First-principles data

At the SevenNet-l3i5 (machine-learned potential) level, TiPd7 (Fm-3m) (at 3 GPa) shows a bulk elastic modulus of 208 GPa. At the MACE-MPA-0 (machine-learned potential) level, LaO6Sr2Ta (R-3, no. 148) (keeping the Ba2LaTaO6 lattice) shows a bulk elastic modulus of 89 GPa. According to PET-MAD-S 1.6 (machine-learned potential), Hf5Ir (C2/m, no. 12) (keeping the Ta5Ir lattice) has a bulk elastic modulus of 203 GPa. According to r²SCAN, Cu2HfRh4Si (P4/mmm, no. 123) has a bulk elastic modulus of 223 GPa. At the GGA-PBEsol level, C4HfOZr7 (R3m, no. 160) shows a bulk elastic modulus of 161 GPa. At the GGA-PBEsol level, Cr5NbW4 (P4/mmm, no. 123) shows a bulk elastic modulus of 284 GPa. According to PET-OMAD-S+D3(BJ) (machine-learned potential), Bi3InTe6 (R3m, no. 160) has a bulk elastic modulus of 44 GPa. At the MACE-MPA-0 (machine-learned potential) level, In2GaAlSb4 (Amm2) shows a bulk elastic modulus of 46 GPa. At the GGA-PBEsol level, CoIr7 (Fm-3m, no. 225) shows a bulk elastic modulus of 352 GPa. At the PET-OMat-S (machine-learned potential) level, CuFe4Sc5 (P4/mmm, no. 123) shows a bulk elastic modulus of 82 GPa. According to SevenNet-0 (machine-learned potential), AsAu3BaGe4Sr (Pmm2, no. 25) has a bulk elastic modulus of 60 GPa. At the GGA-PBEsol level, C15 HfW2 (Fd-3m) shows a bulk elastic modulus of 236 GPa.